DFT results

At the r2SCAN level, triclinic SrCaSi₄O₁₀ (space group P1) (remark: doubtful) shows a directional harmonic mean hole mass ⟨1/mh*⟩⁻¹ of 2.537 m_0.
At the PBEsol level, monoclinic Li₂In₂Te₃S (space group C2) shows a conduction-band effective mass of 0.20 m_0.